{"formula": "Ba3NiO4", "sg": "R-3c", "case": "(0001) slab", "xc": "r²SCAN", "E_ads(H) on an anion [eV]": -1.07}
{"formula": "Mg2VO3", "sg": "P-3m1", "case": "(10-12) surface", "xc": "r2SCAN+U", "E_ads(H) on an anion [eV]": 1.71}
{"formula": "mullite-type Bi2Ga4O9", "case": "(010) slab", "xc": "r²SCAN", "E_ads(H) on an anion [eV]": 0.51}
{"formula": "La2MoO6", "sg": "I4_1/acd", "case": "(116) slab", "xc": "r2SCAN+U", "E_ads(H) on an anion [eV]": -0.57}